Simulation summary

| Compound | Space group | System | Method | Result |
|---|---|---|---|---|
| calcium iridium platinum silicide Ca2IrPt3Si4 | C222 | Ti_Ca, 1 out of 6 | PBEsol | D(E) averaged from about 0.4 eV below to about 0.4 eV above EF 0.400 states/eV per atom |
| Rh6SrGe3Si | P-6m2 | In_Si, 1 out of 6 | HSE06 | D(E) averaged from about 0.4 eV below to about 0.4 eV above EF 0.288 states/eV per atom |
| CuRhCo12Pd2 intermetallic | Imm2 | - | PBEsol | D(E) averaged from about 0.4 eV below to about 0.4 eV above EF 0.922 states/eV per atom; spin polarization around the Fermi energy -55.21 %; largest on-site spin moment 1.723 μB; formation energy referenced to the P-6m2 phases of RhCo6Pd and CuCo6Pd -2.441 meV/atom |
| L21 CuNi2Sb | - | Va_Cu[0], 32-atom supercell | PBEsol | D(E) averaged from about 0.4 eV below to about 0.4 eV above EF 0.551 states/eV per atom |
| NbPt12Zn3 intermetallic | P4/mmm | Au_Pt (site 1 of 5), 1 out of 24 | N12 | D(E) averaged from about 0.4 eV below to about 0.4 eV above EF 0.671 states/eV per atom |
| NbW7 intermetallic | R-3m | W_Nb[0], 32-atom supercell | HISS | D(E) averaged from about 0.4 eV below to about 0.4 eV above EF 0.257 states/eV per atom |
| titanium silicide Ti2Si | P31m | H_i[0], 27-atom supercell | LDA | D(E) averaged from about 0.4 eV below to about 0.4 eV above EF 0.670 states/eV per atom |
| CaCu4In8 intermetallic | C2/m | Va_In[0] (site 1 of 4), 26-atom supercell | PBEsol | D(E) averaged from about 0.4 eV below to about 0.4 eV above EF 0.332 states/eV per atom |
| Pd6AlCd intermetallic | P4/mmm | - | LAK | D(E) averaged from about 0.4 eV below to about 0.4 eV above EF 0.708 states/eV per atom |
| Zr2CoNiBi2 | P-4m2 | - | LDA | D(E) averaged from about 0.4 eV below to about 0.4 eV above EF 0.491 states/eV per atom |
| VPt14Ni intermetallic | P4/mmm | H_i[0], 32-atom supercell | PBEsol | D(E) averaged from about 0.4 eV below to about 0.4 eV above EF 1.252 states/eV per atom; spin polarization around the Fermi energy -3.42 % |
| TiCo6Al5 intermetallic | Cmmm | Va_Al[0] (site 2 of 3), 36-atom supercell | HSE06 | D(E) averaged from about 0.4 eV below to about 0.4 eV above EF 0.257 states/eV per atom |
| BaCaCu2Si2 | P-3m1 | - | LDA | D(E) averaged from about 0.4 eV below to about 0.4 eV above EF 0.614 states/eV per atom |
| La4BiAsSe2 | P2/m | neutral As interstitial, 32-atom cell | HSE06 | D(E) averaged from about 0.4 eV below to about 0.4 eV above EF 0.340 states/eV per atom |
| hafnium copper gallium carbide Hf4CuGaC2 | P-6m2 | Li_Cu, 1 out of 4 | r2SCAN | D(E) averaged from about 0.4 eV below to about 0.4 eV above EF 0.467 states/eV per atom |
| yttrium nickel silicide YNi11Si | C2/m | Y_Ni[0] (next to 12 Ni, 1 Si and 1 Y), 26-atom supercell | PBEsol | D(E) averaged from about 0.4 eV below to about 0.4 eV above EF 1.195 states/eV per atom; total spin moment per cell 0.000 μB; largest on-site spin moment 0.000 μB |
| VMo3Ge5Si3 | Pm | - | HSE12s | D(E) averaged from about 0.4 eV below to about 0.4 eV above EF 0.223 states/eV per atom |
| MgLaRu2Ge2 | P4mm | Ni substituting for Ru, 1 in 8 | PBEsol | D(E) averaged from about 0.4 eV below to about 0.4 eV above EF 0.511 states/eV per atom |
| titanium selenide Ti3Se4 | P63/m | - | r2SCAN+SOC | D(E) averaged from about 0.4 eV below to about 0.4 eV above EF 0.599 states/eV per atom |
| NiAs-type SnIr | - | Co_Sn, 8.33% Co doping | r2SCAN | D(E) averaged from about 0.4 eV below to about 0.4 eV above EF 0.465 states/eV per atom; spin polarization around the Fermi energy -11.98 %; total spin moment per cell 2.991 μB; largest on-site spin moment 2.378 μB |
| zirconium chromium silicide Zr2Cr3Si | P63/mmc | Ti_Cr, 1 out of 18 | r2SCAN | D(E) averaged from about 0.4 eV below to about 0.4 eV above EF 0.938 states/eV per atom |
| Mg2NiGa8 intermetallic | P4/mmm | - | HISS | D(E) averaged from about 0.4 eV below to about 0.4 eV above EF 0.290 states/eV per atom |
| Ta5WRu6 intermetallic | Immm | - | r2SCAN+rVV10+SOC | D(E) averaged from about 0.4 eV below to about 0.4 eV above EF 0.509 states/eV per atom |
| In4AgSbSe8 | R3m | Sb_In[0] (4-fold site), 28-atom supercell | vdW-DF2 | D(E) averaged from about 0.4 eV below to about 0.4 eV above EF 0.083 states/eV per atom |